Computed values

Ga substituting for Cu at an intrinsic stacking fault (ISF) on (111) in Cu [Fm$\bar{3}$m] was studied in DFT-r2SCAN (remark: this method missed its lab check), where its change in fault energy per 1% of sites, estimated for a dilute random solid solution equals -4.8 mJ/m².
The reaction O-H* + SiMe2(NMe2)2 → O-SiMe(NMe2)2* + CH4 (first ligand exchange) on α-cristobalite SiO2(101) with 4.9 single silanols per nm² (1.63 nm² cell) was studied in transition-state theory on ωB97M-V//r²SCAN+rVV10 (remark: r2SCAN+rVV10 missed its lab check on barriers), where its base-10 logarithm of the rate constant (s⁻¹) at 100 °C, with the adsorbed state as the initial state equals -14.3, its base-10 logarithm of the rate constant (s⁻¹) at 200 °C, with the adsorbed state as the initial state equals -8.5, its base-10 logarithm of the rate constant (s⁻¹) at 300 °C, with the adsorbed state as the initial state equals -4.7 and its base-10 logarithm of the rate constant (s⁻¹) at 400 °C, with the adsorbed state as the initial state equals -2.1.
an isolated neutral Re–Re atom pair (zero of energy at infinitely separated atoms, lowest electronic state obtained) was studied in scalar-relativistic CCSD(T) (remark: not checked against measurements; lacks spin-orbit coupling, which matters here), where its two-body interaction energy at 1.3 Å separation equals 59.40 eV, its two-body interaction energy at 1.4 Å separation equals 33.95 eV, its two-body interaction energy at 1.5 Å separation equals 18.31 eV, its two-body interaction energy at 1.6 Å separation equals 8.898 eV, its two-body interaction energy at 1.8 Å separation equals 0.288 eV and its two-body interaction energy at 2 Å separation equals -1.864 eV.
Within PBE0-D3(BJ)//ωB97X-D3(BJ), gaseous W(C6H6)(CO)2 (name: (benzene)dicarbonyltungsten) is found to have a ΔE(singlet → triplet) excluding zero-point energy of 0.22 eV.
An In atom (bonded to 5 O at 2.06 to 2.41 Å) in InGaZnO$_{4}$ (amorphous, low density, 5.53 g/cm³) (undefected host, quenched structure no. 7) was studied in r²SCAN with semicore states (remark: such values missed their lab check, which had only other elements; a learned potential made the glass), where its ¹¹⁵In nuclear quadrupole coupling constant (C_Q) equals 130 MHz.
isolated Sb atom on a suspended pristine 1H-MoTe$_{2}$ monolayer (at its landing site) was studied in r²SCAN+rVV10, where its QTAIM charge of Sb equals -0.01 e, its Hirshfeld spin population of Sb, N↑ − N↓ equals 0.86 Bohr magnetons, its total spin magnetic moment equals 1 Bohr magnetons and its shortest Sb-Te distance equals 2.70 Å.
Within r²SCAN+rVV10//rev-vdW-DF2, the bond-breaking step MoO$_{2}$Cl$_{2}$* → MoOCl$_{2}$* + O* on zinc-precovered molybdenum (110), 14.3 Zn nm⁻² (lateral cell area: 1.12 nm²) (remark: the same calculation in rev-vdW-DF2 missed its lab check on clean surfaces' barriers) is found to have a reaction barrier measured from the adsorbed reactant of 1.37 eV, an E$_{TS}$ relative to the gas-phase reactant of -0.42 eV and a transition-state destabilization relative to the clean surface, both energies referenced to the gas (positive = less stable) of 4.79 eV.
Within ωB97M-V//ωB97X-D3(BJ), the gas-phase dissociative electron attachment e⁻ + Ta(NtBu)(NH2)3 → Ta(NtBu)(NH2)2⁻ + NH2 (remark: not checked against measurements) is found to have a minimum energy thermochemically required for the reaction at 0 K of 3.90 eV.
Yttrium incorporated on the silicon sublattice (YSi) in beta-Si$_{3}$N$_{4}$ [P6$_{3}$/m] (q = +1, S = 1, approx. Cs point group) was studied in DD-PBE0 on HSE06 geometries (remark: such values missed their lab check; not corrected for spin contamination), where its electron spin dipole-dipole part of the fine-structure parameter D equals 37783 MHz and its absolute value of the rhombic ZFS parameter E (spin-spin part) equals 256 MHz.
Within transition-state theory on HSE06-D3(BJ)//r²SCAN+rVV10, the reaction O-H* + MoO2Cl2 → O-MoO2Cl* + HCl at a full inhibitor layer of 1-octanethiol (bound by OctSH + OH* → C8H17S* + H2O; 4.5 per nm²) on non-crystalline Al$_{2}$O$_{3}$ with 7.2 surface OH groups per square nanometer (surface cell area 1.11 nm², p = 10 Pa) (remark: not checked against measurements; an unconfirmed saddle; one patch of a glass that a learned potential made; the slab has a lower form; with estimated vibrations) is found to have a common logarithm of the forward reaction rate coefficient (per second, from the adsorbed state) at 400 °C of 1.9.
gaseous i-C3F7⁺ (singlet, cation of: heptafluoroisopropyl radical) was studied in ωB97X-D3(BJ), where its zero-point vibrational energy (ZPVE) equals 1.035 eV.
Al on Ga's site next to interstitial H in wurtzite GaN [P63mc] (charge +1, Cs symmetry, local vibrational mode: the 5th highest of 6, in a phonon gap) was studied in DFT-r2SCAN, where its KE(defect Al)/KE(mode) equals 0.49, its fractional contribution to the mode's kinetic energy from the larger contributor of 2 nitrogen atoms 1.88 Å from the defect's aluminum equals 0.08, its fraction of the mode's kinetic energy on a nearby Ga atom (larger contribution of 2 such atoms) equals 0.07, its squared amplitude of the normalized mass-weighted eigenvector on a nearby Ga atom (smaller value of 2 such atoms) equals 0.07, its mode kinetic energy fraction on N at 1.88 Å from the defect Al atom (lower value of 2 such neighbors) equals 0.06 and its angle between the c axis and the displacement of the defect Al atom equals 88 degrees.
Within PBEsol + Boltzmann transport with a constant mean free path, MgAuGa [P$\bar{6}$2m] (at the r2SCAN equilibrium geometry) (remark: not checked against measurements) is found to have a transverse Lorentz-force magnetoresistance Δρ/ρ (mean over three axes, B × MFP = 100 T nm) of 2.5 %, a transverse Lorentz-force magnetoresistance Δρ/ρ (mean over three axes, B × MFP = 1000 T nm) of 54 %, an orbital LMR at B × MFP = 100 T nm (mean of three axes) of 1.3 % and an orbital LMR at B × MFP = 1000 T nm (mean of three axes) of 19 %.
Within ωB97M-V//ωB97X-D3(BJ), the process e⁻ + GeO(OH)$_{2}$ → GeO(OH) + OH⁻ (dissociative attachment, gas phase) (remark: not checked against measurements) is found to have a minimum energy thermochemically required for the reaction at 0 K of 2.10 eV.
Within HSE06 + transition-state theory with a kT/h prefactor, vacant O site near the boundary between non-crystalline Al$_{2}$O$_{3}$ and non-crystalline InGaZn$_{4}$O$_{7}$ (1.4 Å into the amorphous InGaZn4O7 from interface 2, total charge +2, reaction: H in the O vacancy + H on a nearby anion → the vacancy + H2) (remark: one path at one site in one model; not checked against measurements) is found to have a log10 of the zero-point-energy-corrected forward reaction frequency in Hz (s⁻¹) at 125 °C of 2.4, a log10 of the zero-point-energy-corrected forward reaction frequency in Hz (s⁻¹) at 400 °C of 6.9, a common logarithm of the zero-point-corrected back-reaction rate in s⁻¹ at 125 °C of 8.7 and a common logarithm of the zero-point-corrected back-reaction rate in s⁻¹ at 400 °C of 10.7.
Within r²SCAN+rVV10, wz-AlN:Ca,Ti with 8.33% Ca and 8.33% Ti as percentages of all cation sites ((0001) film, biaxial strain ε = 0%, one quasi-random cation arrangement in an Al$_{40}$Ca$_{4}$Ti$_{4}$N$_{48}$ cell) (remark: not checked against measurements) is found to have an a lattice parameter of 3.180 Å and a c-axis lattice constant of 5.020 Å.
Within scalar-relativistic r²SCAN, an isolated system of one neutral zinc atom and one neutral antimony atom (lowest state identified, spin-unrestricted SCF) is found to have a net number of unpaired electrons at 0.8 Å of 1, a net number of unpaired electrons at 0.9 Å of 1, a net number of unpaired electrons at 1 Å of 1, a net number of unpaired electrons at 1.1 Å of 1, a net number of unpaired electrons at 1.2 Å of 1 and a net number of unpaired electrons at 1.3 Å of 1.
the reaction Ti(N(CH3)2)2Cl2(g) + 4 SiHCl3(g) → TiSi2(s) + 2 SiCl4(g) + 2 CH3NCH2(g) + 6 HCl(g) was studied in ωB97M-V with measured sublimation enthalpies and rev-vdW-DF2's formation energy of the solid (remark: this method missed its lab check), where its change in enthalpy on reaction, ΔH, at 298 K equals 6.37 eV.
Within r²SCAN+rVV10 with spin–orbit coupling, Se on S's site in free-standing monolayer GaS (remark: such values missed their lab check) is found to have a transition level ε(0/2-) measured from the VBM of 3.56 eV, a transition level ε(0/2-) measured down from the CBM of -0.76 eV and a (0/-2) charge transition level relative to the vacuum level of -2.93 eV.
Within HSE06 on r²SCAN+rVV10 geometries, AlN in the flat-layer P6_3/mmc-type hexagonal structure (planarity imposed), with Mg on 4.17% and V on 2.08% of cation sites (stress-free, Al$_{45}$Mg$_{2}$VN$_{48}$ SQS supercell, one configuration) (remark: this method missed its lab check) is found to have a calculated bandgap energy (counting any defect levels) of 1.64 eV.
polar orthorhombic (Pca21) HfO$_{2}$ with Zr on 75% of the cation sites (stress-free, Zr$_{24}$Hf$_{8}$O$_{64}$ SQS supercell, one configuration) was studied in r²SCAN+rVV10, where its volume/cation equals 33.69 Å^3 and its d$_{polar}$, anion average, referenced to fluorite sites equals 0.289 Å.
Within B2GP-PLYP-D3(BJ)//ωB97X-D3(BJ), the loss of Br⁻ from CFBr$_{3}$ on gas-phase electron attachment to leave neutral CFBr$_{2}$ (remark: not checked against measurements) is found to have a minimum energy thermochemically required for the reaction at 0 K of -0.78 eV.
Within r²SCAN+rVV10, the reaction SiH3Cl(g) → SiH3* + Cl* (dissociative adsorption; the two halves go to facing atoms of two dimer rows) at whichever two nearby dimer atoms give the lowest path (bare Si and bare Si) on 2×1 reconstruction of the clean Si(001) surface (lateral cell area of 2.36 nm²) (remark: not checked against measurements; a state with two lone dangling bonds may have a lower, spin-polarized form) is found to have a reaction energy relative to the separated reactants of -2.08 eV.
a bilayer of WSSe (S-W-Se from the bottom) sliding from AbA BcB to AbA CaC stacking (stacking listed bottom to top, anions in uppercase) was studied in DFT (LDA) (remark: not checked against measurements; the LDA lacks long-range dispersion), where its interlayer binding energy (in AbA BcB stacking) equals 12.99 meV/Å².
ZrO$_{2}$ (polar orthorhombic, No. 29) doped with Gd and Ta on 12.5% and 12.5% of the cation sites respectively (stress-free, Zr$_{24}$Gd$_{4}$Ta$_{4}$O$_{64}$ SQS supercell, one configuration) was studied in r²SCAN+rVV10 (remark: not checked against measurements), where its mean electronic dielectric constant equals 5.05.
Within PBE0-D3(BJ)//ωB97X-D3(BJ), the gas-phase protolysis Al(N(CH3)2)3 + HCOOH → Al(N(CH3)2)2(HCOO) + HN(CH3)2 is found to have a H(products) − H(reactants) at 298 K of -104.9 kJ mol⁻¹.
Within ωB97M-V//ωB97X-D3(BJ), the dipolar dissociation (DD) channel e⁻ + CH$_{2}$SH → H⁻ + [HSCH]⁺ + e⁻ (gas phase) (parent molecule: sulfanylmethyl radical) (remark: not checked against measurements) is found to have a minimum energy thermochemically required for the reaction at 0 K of 11.61 eV.
the gas-phase electron-impact dissociative ionization GaFI$_{2}$ + e⁻ → F⁺ + GaI$_{2}$ + 2e⁻ was studied in ωB97M-V//ωB97X-D3(BJ) (remark: not checked against measurements), where its minimum energy thermochemically required for the reaction at 0 K equals 22.45 eV.
Within DD-RSH-CAM, chlorine incorporated on the arsenic sublattice (ClAs) in InAs (remark: this method missed its lab check) is found to have an upper limit of the stable charge-state range of 2 e and a minimum stable charge state of 0.00 e.
a TiN(001)/P4mm-BaTiO$_{3}$(001)/TiN(001) capacitor under short-circuit boundary conditions (16 cation planes thick, ending in TiO2 below and BaO above, rock-salt TiN strained to fit the film, abrupt single-domain model, polarized toward the top interface, planes counted from the interface that the polarization points away from) was studied in r²SCAN+rVV10 (remark: not checked against measurements; the electrode is strained by up to 6.1%), where its layer-projected DOS at the Fermi energy, cation layer 1 equals 0.23 per eV per cation, its layer-projected DOS at the Fermi energy, cation layer 2 equals 0.0023 per eV per cation, its layer-projected DOS at the Fermi energy, cation layer 3 equals 0.035 per eV per cation, its layer-projected DOS at the Fermi energy, cation layer 4 equals 0.00056 per eV per cation, its layer-projected DOS at the Fermi energy, cation layer 5 equals 0.040 per eV per cation and its layer-projected DOS at the Fermi energy, cation layer 6 equals 0.00068 per eV per cation.
Within DFT-r2SCAN, a substrate-free layer, 1.12 nm thick, parallel to the (101) plane of CuAl$_{2}$ [I4/mcm] (atomic layers: 18, termination: Al on Cu (both faces), unrelaxed first interlayer spacing: 0.34 Å, temperature: 300 K, current direction: [1$\bar{1}$$\bar{1}$]) (remark: not checked against measurements; partly reconstructed from the ideal cut) is found to have a width-normalised ballistic conductance for a chemical potential shift of -0.2 eV of 8.49 G₀/nm, a width-normalised ballistic conductance for a chemical potential shift of -0.1 eV of 7.94 G₀/nm, a width-normalised ballistic conductance for a chemical potential shift of +0.1 eV of 8.46 G₀/nm and a width-normalised ballistic conductance for a chemical potential shift of +0.2 eV of 9.07 G₀/nm.
the acid dissociation [RuO(OH)$_{4}$] ⇌ [RuO$_{3}$(OH)(H$_{2}$O)]⁻ + H⁺ in water was studied in ωB97M-V/C-PCM//B3LYP-D4 with no outer waters and a literature proton hydration energy (remark: the same calculation in ωB97M-V/SMD missed its lab check), where its −log K$_{a}$ at 25 °C equals 10.1.